With r²SCAN ΔSCF on r²SCAN+rVV10 geometries, we obtain for an S atom (in ClOS; bonded to O and Cl, and to O of the surface) of reacted SOCl2 (split into ClOS (on Hf and O) and Cl (on Hf)) on hydroxylated (-111) surface of monoclinic HfO2 with 2.3 terminal and 2.3 bridging OH groups per nm² (coverage = 0.76/nm2) (remark: not checked against measurements; other products may be lower) an initial-state part of the S 2p3/2 shift (relative to S bonded to O and 2 Cl in gaseous SOCl2) of -0.07 eV.